Q: What does r2SCAN+U give for Hf3V4O16 (space group P-4m2) (no spin)?
A: The density ρ is 5.84 g/cc.

Task: estimate the HSE06, with r2SCAN's spin-orbit correction result for tetragonal ordered Mg₀.₅Cd₀.₅SnP₂ (space group I4̄) (wavelength: 470, thickness: 500, diameter: 20, bias: 1.2, gap: HSE06, bands: semilocal).
Answer: calculated bandgap of the photodiode absorber 1.66 eV

Q: What does DFT (r2SCAN) give for monoclinic Ca₂Ru₂O₇ (space group P2₁)?
A: The volume is 11.9 Å³/atom.

Task: estimate the r2SCAN, from the Fermi surface result for LiNi2O4 (space group Fd-3m).
Answer: ⟨ω_p⟩ 1.97 eV

Q: What does DFT (r2SCAN) give for the (0001) surface of hexagonal ScNb₃O₆ (space group P6₃22)?
A: The WF is 2.55 eV.

Task: estimate the G0W0 from r2SCAN, with spin-orbit coupling where it matters, at 300 K result for Pd2SnS6 (space group P-3m1).
Answer: n-type DOS effective mass m_d* at the G₀W₀ level 3.00 m0

Task: estimate the DFT (r2SCAN) result for the (110) surface of tetragonal CdSbP (space group P4₁).
Answer: surface energy per unit area 0.45 J m-2

Q: What does a switching path (energies and Berry phases in r2SCAN) give for Bi8WMo2TeO24 (space group P21)?
A: The ideal switching field is 9.6 MV/cm.

Q: What does hybrid DFT (HSE06) give for trigonal NaLuF₄ (space group P3̄)?
A: The calculated smallest direct gap is 9.41 eV.

Q: What does Boltzmann equation in r2SCAN give for monoclinic LaYO₂(O₂) (space group Cm)?
A: The proportion of κ_L due to wave-like phonon tunnelling at room temperature (Boltzmann equation, r2SCAN) is 2.13 %, the lattice thermal conductivity anisotropy ratio κ_max/κ_min at room temperature (BTE, r2SCAN) is 1.36, the lowest principal lattice thermal conductivity at room temperature from the phonon Boltzmann equation with r2SCAN force constants is 6.88 W m⁻¹ K⁻¹, the average frequency-normalised phonon broadening at room temperature at the r2SCAN level is 1.9 % and the BTE-calculated mean phonon thermal conductivity κ_ph at room temperature using the r²SCAN functional is 8.47 W m⁻¹ K⁻¹.

Task: estimate the phonons alone in r2SCAN, at 300 K result for Ti2CSe (space group P63/mmc) (spin-orbit: if heavy).
Answer: phonon-limited electrical resistivity at room temperature 22.07 μΩ·cm and conduction-electron mean free path at room temperature calculated with r2SCAN plus any correction for spin-orbit interaction 14.7 nm

Task: estimate the r2SCAN+U result for orthorhombic Cr₅O₁₂ (space group Pbcn).
Answer: density ρ 3.71 g/cc

Task: estimate the r2SCAN+rVV10 result for HfBeB (space group P-6m2).
Answer: density ρ 9.82 g/cc, formation energy ΔE_cp relative to the most competing phases 9 meV atom⁻¹, cohesive energy of the solid 6.29 eV atom⁻¹ and DOS at the Fermi level 0.30 per eV per atom

Q: What does r2SCAN+rVV10 give for orthorhombic RbCaI₃ (space group Pnma)?
A: The magnetization M is 0.00 μB per atom.

Task: estimate the r2SCAN+rVV10 result for Mo2IrB3 (space group Cmcm).
Answer: volume 10.2 Å³/atom

Q: What does r2SCAN+rVV10 give for the (110) surface of tetragonal Ac₅InTe₄ (space group I4/m)?
A: The WF is 2.61 eV.

Q: What does PBEsol with the coupling to phonons give for hexagonal AlB₂ (space group P6/mmm)?
A: The Sommerfeld coefficient is 1.26 mJ/(mol K²).

Task: estimate the hybrid DFT (HSE06) result for 4H-ZnS.
Answer: Δn at 193 nm (HSE06 bands) 0.014 and 193 nm refractive index calculated with the HSE06 hybrid functional 2.94

Task: estimate the r2SCAN+rVV10 result for the (20-1) surface of AlPO4 (space group P21).
Answer: surface energy per unit area 1.44 J m-2

Q: What does the Bethe-Salpeter equation for an X-ray absorption spectrum (on r2SCAN's bands) give for triclinic Al₉O₁₂(NO₂)F₂ (space group P1) (remark: at one of N's 2 sites)?
A: The BSE absorption cross-section at the first N K-edge peak is 7.62 Mb.

Q: What does r2SCAN+rVV10 give for SrPbNdCoTi2O9 (space group P3c1)?
A: The density ρ is 7.17 g/cc and the formation energy ΔE_cp relative to the most competing phases is 26 meV atom⁻¹.

Q: What does DFT (r2SCAN) give for tetragonal Cu₂HgTiS₄ (space group P4̄2m)?
A: The volume is 22.7 Å³/atom.

Task: estimate the DFT (r2SCAN) result for hexagonal Rh₃Sn₂Bi (space group P6̄2m).
Answer: formation energy -0.31 eV atom⁻¹

Q: What does r2SCAN+U give for monoclinic La₁₂Cu₆O₂₅ (space group C2)?
A: The compression modulus is 143 GPa.